Computed values

## SnS-type monolayer of Sn2SSe (Sn and S above, Sn and Se below), relaxed from a polar start
GGA-PBEsol results
remark: not checked against measurements
valence band maximum relative to the vacuum above: -4.274 eV
conduction band minimum relative to the vacuum above: -3.369 eV

## the reaction MoO(acac)2(OH)* → MoO2(acac)2* + H* on Mo(111), acac: acetylacetonate
harmonic transition-state theory on optB88-vdW//rev-vdW-DF2 results
remark: the same calculation in rev-vdW-DF2 missed its lab check on barriers; close to its periodic image, so may depend on the cell's size; the barrier may be far too high, as the path may not begin at the reactant's lowest pose
log10 of the forward rate constant in s⁻¹ (200 °C): -3.3
log10 of the forward rate constant in s⁻¹ (300 °C): -0.4
log10 of the forward rate constant in s⁻¹ (400 °C): 1.6

## ferroelectric orthorhombic HfO2, Ti_Hf–N_O pair, charge +3, at a 3-fold site of O, C1 symmetry
PBEsol at r2SCAN's lattice results
remark: the structure may be metastable in r2SCAN
mean distance from N to 2 O neighbours (for the defect's N): 1.439 Å

## freestanding HfO2 membrane with (010) faces and 6 cation layers, derived from the polar oIII polymorph (Pca2_1), polar axis c, 2×1 cell, bare, doped with 1 Ti for Hf per 53 Å² cell, dopants in the second cation layer at the face with the higher vacuum level before doping
LDA on r2SCAN+rVV10 geometries results
remark: the same calculation in r2SCAN+rVV10 missed its lab check
segregation energy from the film's middle (negative if favorable): -0.403 eV per Ti